Within PBE0-D3(BJ)//ωB97X-D3(BJ), gaseous MoH3Cl (remark: the singlet is spin-contaminated, so the true gap may be twice this) is found to have an energy of the singlet state with respect to the triplet state of 44.8 kJ mol⁻¹.
B on Si's site next to Sc on Si's site in 4H-SiC (P63mc) (4H polytype, charge 0, C1 symmetry, local vibrational mode: the highest of 3, mainly a stretch of C-B) was studied in HSE06 at r2SCAN's lattice (remark: may lie within the host's longitudinal optical band), where its ν_harm equals 987 cm^-1.
Within HSE06 on r2SCAN geometries, the recoil ejection of HfF5 from the surface of (001) face of monoclinic HfO2, reconstructed while bare and then modified by replacing O with 2 F at 8.5 per nm² (outward normal kick, whole HfF5 moiety with shared ligands, anchored by 1 Hf-O, 1 Hf-F and 5 F-Hf bonds, Hf 1.57 Å below the highest atom, 1.06 nm² cell, 0 K) (remark: not checked against measurements) is found to have a single-point removal energy of neutral HfF5 with no geometry optimization of 13.92 eV.
Within optB88-vdW//rev-vdW-DF2, Al(C2H5)3Cl* → Al(C2H5)2Cl* + C2H5* on the Al/Cu-terminated θ-CuAl2(101) surface (remark: the same calculation in rev-vdW-DF2 missed its lab check; an earlier saddle may be higher; only an estimate, as no saddle converged) is found to have an E_a from the adsorbed reactant of 0.16 eV.
the breaking of the Si-Ge bond in a cluster model of SiGe, SiH2(GeH3)-GeH3, on reaction with OH⁻ in the aqueous phase (+1 explicit H2O, [etchant] = 1 M, associative route) was studied in PBE0-D3(BJ)/SMD//B3LYP-D4 (remark: this method missed its lab check; the change with temperature is unreliable; with so few waters the barrier may be far off; ωB97M-V's barriers for Ge and SiGe are far above those from measured etch rates), where its log₁₀(k_TST/s⁻¹) per bond (80 °C, [etchant] = 1 M) equals 5.3.
A C_Al-Ca_Al pair in corundum (Al2O3) (charge +1, spin 1/2, about C1 symmetry, nucleus: Ca with 6 O at 2.08 to 2.34 Å, part of the defect, 2.08 Å from the atom with the most spin) was studied in PBEsol on HSE06 geometries (remark: a lower, rearranged state exists), where its C_Q(⁴³Ca) equals -4.85 MHz and its Voronoi spin population of the atom equals 0.015 electrons.
Within ωB97M-V/SMD//B3LYP-D4, the first transition state in the aqueous cleavage of the Si-C bond of SiF3-CH2SiH3 (a cluster model of SiC or SiCO) by water (helped by NH3) (3 further explicit waters, etchant at 1 mol/L, associative path; at this point: Si-O forms and H transfer) is found to have a WBI(Si–C_leaving) of 0.83, an IAO charge on the central Si atom of 2.02 e and an IAO charge on the leaving C of -1.16 e.
Within DD-r2SCAN, the Rh_Mg defect in rock salt MgO (spin-polarized, total moment 0 μB at charge state +1 and 1 μB at charge state 0) (remark: from an extrapolated curve; such barriers missed their lab check, and real ones can be far lower) is found to have a ΔE_b for electron capture, q = +1 (classical, from potential energy curves along the configuration coordinate) of 0.86 eV.